DFT results

Within r²SCAN+rVV10, the reaction O-H* + Mo(cht)(CO)3 → O-Mo(CO)3(cht·H)* (Mo(cht)(CO)3 = tricarbonyl(cycloheptatriene)molybdenum) at a full inhibitor layer of bis(dimethylamino)dimethylsilane (bound by SiMe2(NMe2)2 + H* → SiC4H12N* + C2H7N; 2.1 per nm²) on non-crystalline SiO2 with 4.1 surface OH groups per square nanometer (1.45 nm² surface unit cell) (remark: one patch of a glass that a learned potential made; the slab has a lower form) is found to have a reacting H–C bond distance at the saddle point of 1.34 Å, a reacting Mo–O bond distance at the saddle point of 2.32 Å, a reacting O–H bond distance at the saddle point of 1.27 Å and a reacting Mo–C bond distance at the saddle point of 3.27 Å. Within r²SCAN+rVV10, the reaction N-H* + HfCp2Me2 → N-Hf(C5H5)2Me* + CH4 (HfCp2Me2 = bis(cyclopentadienyl)dimethylhafnium) at a full inhibitor layer of acetic acid (bound by AcOH + NH2* → C2H3O2* + NH3; 4.3 per nm²), less one molecule per cell, on a-Si3N4 with an areal density of 4.3 per nm² for NH2 and 4.3 per nm² for NH (1.16 nm² surface unit cell) (remark: one patch of a glass that a learned potential made; the slab has a lower form) is found to have a reacting H–C bond distance at the saddle point of 1.39 Å, a reacting Hf–N bond distance at the saddle point of 2.68 Å, a reacting N–H bond distance at the saddle point of 1.34 Å and a reacting Hf–C bond distance at the saddle point of 2.47 Å. Within r²SCAN+rVV10, the reaction O-H* + Ru(tmm)(CO)3 → O-Ru(CO)3(tmm·H)* (Ru(tmm)(CO)3 = tricarbonyl(trimethylenemethane)ruthenium) at a full inhibitor layer of acetic acid (bound by AcOH + OH* → C2H3O2* + H2O; 5.6 per nm²), less one molecule per cell, on Cu2O(100) with 5.6×10¹⁴ cm⁻² bridging OH (copper native oxide model) (1.43 nm² surface unit cell) (remark: other bonds change too) is found to have a reacting H–C bond distance at the saddle point of 1.47 Å, a reacting Ru–O bond distance at the saddle point of 2.78 Å, a reacting O–H bond distance at the saddle point of 1.27 Å and a reacting Ru–C bond distance at the saddle point of 2.33 Å. Within r²SCAN+rVV10, the reaction O-H* + Hf(MeCp)2Me2 → O-Hf(MeCp)Me2* + MeCpH (Hf(MeCp)2Me2 = dimethylbis(methylcyclopentadienyl)hafnium) at a full inhibitor layer of butanethiol (bound by BuSH + OH* → C4H9S* + H2O; 3.3 per nm²) on non-crystalline HfO2 with 6.7 surface OH groups per square nanometer (1.19 nm² surface unit cell) (remark: a surface atom is drawn up, over an unknown barrier; an unconfirmed saddle; one patch of a glass that a learned potential made) is found to have a reacting H–C bond distance at the saddle point of 1.20 Å, a reacting Hf–O bond distance at the saddle point of 2.16 Å, a reacting O–H bond distance at the saddle point of 1.50 Å, a smallest of 5 reacting Hf–C interatomic distances at the saddle point of 2.77 Å and a longest reacting Hf–C distance at the TS (of 5) of 2.85 Å. The reaction [C6H5N]H* + Ru(EtCp)2 → [C6H5N]Ru(EtCp)* + EtCpH (Ru(EtCp)2 = bis(ethylcyclopentadienyl)ruthenium) at a full inhibitor layer of aniline (bound by aniline → C6H6N* + ½ H2; 2.0 per nm²) on bare Co(0001) (1.47 nm² cell) was studied in r²SCAN+rVV10, where its reacting H–C bond distance at the saddle point equals 1.24 Å, its reacting Ru–N bond distance at the saddle point equals 2.02 Å, its reacting N–H bond distance at the saddle point equals 1.50 Å, its smallest of 5 reacting Ru–C interatomic distances at the saddle point equals 2.16 Å and its longest reacting Ru–C distance at the TS (of 5) equals 3.01 Å. The reaction O-H* + Ru(EtCp)2 → O-Ru(EtCp)* + EtCpH (Ru(EtCp)2 = bis(ethylcyclopentadienyl)ruthenium) at a full inhibitor layer of trimethoxy(propyl)silane (bound by Si(nPr)(OMe)3 + H* → SiC5H13O2* + CH4O; 1.8 per nm²) on O-covered TiN(111) (1 ML O in the sites the next N layer would occupy), 1/3 of the O carrying H (1.62 nm² surface unit cell) was studied in r²SCAN+rVV10 (remark: an unconfirmed saddle), where its reacting H–C bond distance at the saddle point equals 1.13 Å, its reacting Ru–O bond distance at the saddle point equals 3.84 Å, its reacting O–H bond distance at the saddle point equals 2.88 Å, its smallest of 5 reacting Ru–C interatomic distances at the saddle point equals 2.11 Å and its longest reacting Ru–C distance at the TS (of 5) equals 3.01 Å. The reaction O-H* + Ru(tmm)(CO)3 → O-Ru(CO)3(tmm·H)* (Ru(tmm)(CO)3 = tricarbonyl(trimethylenemethane)ruthenium) at a full inhibitor layer of bis(dimethylamino)dimethylsilane (bound by SiMe2(NMe2)2 + H* → SiC4H12N* + C2H7N; 2.3 per nm²), less one molecule per cell, on hydroxylated monoclinic ZrO2(-111), with 4.5 bridging OH per nm² (1.33 nm² cell) was studied in r²SCAN+rVV10, where its reacting H–C bond distance at the saddle point equals 1.37 Å, its reacting Ru–O bond distance at the saddle point equals 2.15 Å, its reacting O–H bond distance at the saddle point equals 1.25 Å and its reacting Ru–C bond distance at the saddle point equals 3.24 Å. The reaction [C4H9O3P]H* + Ru(EtCp)2 → [C4H9O3P]Ru(EtCp)* + EtCpH (Ru(EtCp)2 = bis(ethylcyclopentadienyl)ruthenium) at a full inhibitor layer of butylphosphonic acid (bound by BuPO3H2 + OH* → PC4H10O3* + H2O; 1.4 per nm²), less one molecule per cell, on native oxide of tungsten, modeled as amorphous WO3 with 4.1 OH per nm² (1.46 nm² surface unit cell) was studied in r²SCAN+rVV10 (remark: one patch of a glass that a learned potential made), where its reacting H–C bond distance at the saddle point equals 1.46 Å, its reacting Ru–O bond distance at the saddle point equals 2.31 Å, its reacting O–H bond distance at the saddle point equals 1.16 Å, its smallest of 5 reacting Ru–C interatomic distances at the saddle point equals 2.17 Å and its longest reacting Ru–C distance at the TS (of 5) equals 3.01 Å. Within r²SCAN+rVV10, the reaction O-H* + Ru(tmm)(CO)3 → O-Ru(CO)3(tmm·H)* (Ru(tmm)(CO)3 = tricarbonyl(trimethylenemethane)ruthenium) at a full inhibitor layer of acetic acid (bound by AcOH + OH* → C2H3O2* + H2O; 3.9 per nm²), less one molecule per cell, on non-crystalline Ta2O5 with 4.7 surface OH groups per square nanometer (1.27 nm² surface unit cell) (remark: one patch of a glass that a learned potential made; the slab has a lower form) is found to have a reacting H–C bond distance at the saddle point of 1.36 Å, a reacting Ru–O bond distance at the saddle point of 3.26 Å, a reacting O–H bond distance at the saddle point of 1.40 Å and a reacting Ru–C bond distance at the saddle point of 2.34 Å. Within r²SCAN+rVV10, the reaction [C6H5N]H* + AlEt3 → [C6H5N]AlEt2* + C2H6 (AlEt3 = triethylaluminium) at a full inhibitor layer of aniline (bound by aniline → C6H6N* + ½ H2; 2.6 per nm²) on bare Mo(110) surface (1.54 nm² surface unit cell) is found to have a reacting H–C bond distance at the saddle point of 1.51 Å, a reacting Al–N bond distance at the saddle point of 1.97 Å, a reacting N–H bond distance at the saddle point of 1.35 Å and a reacting Al–C bond distance at the saddle point of 2.16 Å.